DFT results

1. monoclinic AgAuRb2Te2 (C2/m): PBE0 theoretical band gap 2.82 eV
2. orthorhombic AlMgCa (Imma): OFR2 theoretical band gap 0.00 eV
3. monoclinic TiZrAs2O (C2/m): HISS+SOC theoretical band gap 0.00 eV
4. BaPb2V6O18 (C2), +4.5% shear strain between [001] and [010]: HISS theoretical band gap 4.67 eV
5. rhombohedral Nb2AgLiO6 (R3): DFT-LDA theoretical band gap 1.86 eV
6. triclinic InSrF5 (P-1): GW (G0W0 from HSE06) theoretical band gap 8.02 eV
7. MnCo2Ga3 (P4/mmm), -3.6% biaxial strain in the (110) plane, other dimensions held: HSE theoretical band gap 0.00 eV
8. Au2InPd2Sb (P-4m2): vdW-DF-cx theoretical band gap 0.00 eV
9. trigonal GeBr2 (P-3m1): HSE theoretical band gap 2.94 eV
10. Tl2FBr (R-3m): DFT-LDA theoretical band gap 1.58 eV
11. Ge3TiO8 (P2/m): r²SCAN theoretical band gap 1.84 eV
12. tetragonal Ga2PN (P4/mmm), biaxially strained by +2.4% in the (001) plane: OFR2 theoretical band gap 0.00 eV